Calculated properties

Task: estimate the DFT (r2SCAN) result for orthorhombic Ni2CoTiSi2 (Pmc2_1, No. 26) (remark: doubtful: the average over energy may be far from the value at the Fermi level itself, and can even change the other way).
Answer: DOS within ~0.4 eV of EF 0.697 states/eV per atom

Task: estimate the PBE+D3(BJ) result for triclinic Mo2WNbS8 (P1, No. 1) (remark: doubtful).
Answer: DOS within ~0.4 eV of EF 0.243 states/eV per atom